Computed values

MoxW1−xSe2 (x = 0.75)/MoTeSe van der Waals heterostructure; HSE06 with r²SCAN's spin-orbit shift; theoretical band gap E_g of MoTeSe: 1.592 eV; theoretical band gap E_g of Mo0.75W0.25Se2: 1.776 eV
SnSe2 on HfSe3; HSE06 with r²SCAN's spin-orbit shift; theoretical band gap E_g of HfSe3: 1.053 eV; theoretical band gap E_g of SnSe2: 1.452 eV
PbFI/In2Se3-down van der Waals heterostructure; HSE06 with r²SCAN's spin-orbit shift; theoretical band gap E_g of In2Se3-down: 1.504 eV; theoretical band gap E_g of PbFI: 2.774 eV
MoxW1−xS2 (x = 0.5)/PtTe2 van der Waals heterostructure; HSE06 with r²SCAN's spin-orbit shift; theoretical band gap E_g of PtTe2: 0.646 eV; theoretical band gap E_g of Mo0.5W0.5S2: 2.051 eV